Formula & Space group & System & Functional & Result & experiment \\
\hline
ordered Zr₂.₅Ti₀.₅Sn & I4/mmm & - & GGA-PBEsol & density of states within about 0.4 eV of the Fermi level 1.231 states/eV per atom & - \\
CoSi & Pnma & +2.4% biaxial strain in the (001) plane, other dimensions held & SCAN & density of states within about 0.2 eV of the Fermi level 0.576 states/eV per atom & - \\
Sr₂LiNSe & P4/mmm & - & TPSS & volume 21.9 Å³ per atom & - \\
ordered In₀.₅Al₀.₅N & I4̄2d & -0.5% uniaxial strain along [001] & revPBE0 & theoretical band gap 3.23 eV & In0.5Al0.5N (alloy, wurtzite, P63mc): optical gap = 2.56 eV (film, sputtered on sapphire, degenerate n-type 10^20-10^21 cm-3, Burstein-Moss shifted) \\